Computed values

| compound | system | method | result |
|---|---|---|---|
| [Zn(C₂H₃N₃)(H₂O)₅]²⁺(aq) | octahedral, singlet, ligand bound by 1 ring N, protonated at ring N; ligand, in any protonation state: 1,2,4-triazole | ωB97M-V/SMD//B3LYP-D4 with no outer waters | intrinsic atomic orbital (IAO) charge of the Zn atom 1.56 e; intrinsic atomic orbital charge on the 1,2,4-triazole ligand 0.10 e; average H2O ligand charge (IAO) 0.07 e; intrinsic atomic orbital (IAO) charge of the most positive hydrogen 0.434 e |
| [Zn(C₆H₅N₃)(H₂O)₅]²⁺(aq) | octahedral, singlet, ligand bound by 1 ring N, protonated at ring N; ligand, in any protonation state: benzotriazole | ωB97M-V/SMD//B3LYP-D4 with no outer waters | intrinsic atomic orbital (IAO) charge of the Zn atom 1.56 e; intrinsic atomic orbital charge on the benzotriazole ligand 0.11 e; average H2O ligand charge (IAO) 0.06 e; intrinsic atomic orbital (IAO) charge of the most positive hydrogen 0.435 e |
| [ZnBr(H₂O)₅]+ (solvent: water) | octahedrally coordinated, singlet spin state | ωB97M-V/SMD//B3LYP-D4 with no outer waters | intrinsic atomic orbital (IAO) charge of the Zn atom 1.52 e; Br ligand charge (IAO) -0.81 e; average H2O ligand charge (IAO) 0.06 e; intrinsic atomic orbital (IAO) charge of the most positive hydrogen 0.432 e |
| [Zn(C₄H₄NO₂)(H₂O)₅]+ (solvent: water) | octahedral, singlet, ligand bound by 1 amide N; ligand, in any protonation state: succinimidate | ωB97M-V/SMD//B3LYP-D4 with no outer waters | intrinsic atomic orbital (IAO) charge of the Zn atom 1.55 e; intrinsic atomic orbital charge on the succinimidate ligand -0.68 e; average H2O ligand charge (IAO) 0.03 e; intrinsic atomic orbital (IAO) charge of the most positive hydrogen 0.431 e |
| [Zn(OH)₃(H₂O)]⁻(aq) | distorted tetrahedral, singlet | ωB97M-V/SMD//B3LYP-D4 with no outer waters | intrinsic atomic orbital (IAO) charge of the Zn atom 1.53 e; average IAO charge per hydroxide ligand -0.86 e; intrinsic atomic orbital (IAO) charge of the aqua ligand 0.04 e; intrinsic atomic orbital (IAO) charge of the most positive hydrogen 0.425 e |
| neutral complex [Zn(OH)₂(H₂O)₃] in water | distorted trigonal bipyramidal, singlet | ωB97M-V/SMD//B3LYP-D4 with no outer waters | intrinsic atomic orbital (IAO) charge of the Zn atom 1.54 e; average H2O ligand charge (IAO) 0.05 e; average IAO charge per hydroxide ligand -0.84 e; intrinsic atomic orbital (IAO) charge of the most positive hydrogen 0.431 e |
| [Zn(C₆H₄NO₂)(H₂O)₄]+ (solvent: water) | octahedral, singlet, ligand bound by 1 carboxyl O and 1 ring N; ligand, in any protonation state: picolinate | ωB97M-V/SMD//B3LYP-D4 with no outer waters | intrinsic atomic orbital (IAO) charge of the Zn atom 1.56 e; intrinsic atomic orbital charge on the picolinate ligand -0.82 e; average H2O ligand charge (IAO) 0.06 e; intrinsic atomic orbital (IAO) charge of the most positive hydrogen 0.435 e |
| [Zn(C₆H₅O₇)(H₂O)₃]⁻(aq) | octahedral, singlet, ligand bound by 1 alcohol OH and 2 carboxyl O, protonated at coordinated alcohol O; ligand, in any protonation state: citrate | ωB97M-V/SMD//B3LYP-D4 with no outer waters | intrinsic atomic orbital (IAO) charge of the Zn atom 1.56 e; intrinsic atomic orbital charge on the citrate ligand -2.76 e; average H2O ligand charge (IAO) 0.06 e; intrinsic atomic orbital (IAO) charge of the most positive hydrogen 0.434 e |